DFT results

Calculations on rocksalt magnesium selenide (+3.6% shear, axes [110] and [001]) with PET-OMAD-S (machine-learned potential) yield an E<sub>strained</sub> − E<sub>unstrained</sub> of 3.269 meV/atom and a τ of 1.437 GPa.
Calculations on Al<sub>5</sub>CuNbTi in P4/mmm, tetragonal with r²SCAN+rVV10 yield a DOS within ~0.2 eV of E<sub>F</sub> of 0.683 states/eV per atom.
With r²SCAN+D3(BJ), we obtain for MgLi<sub>3</sub>Sc<sub>8</sub> in Cm, monoclinic a DOS within ~0.4 eV of E<sub>F</sub> of 1.242 states/eV per atom.
Calculations on NbIr3 in Pm-3m (+2.25% biaxial strain in the (001) plane, other dimensions held) with PBEsol (remark: without LO-TO splitting) yield a maximum zone-center phonon frequency (no LO-TO splitting) of 153 cm-1.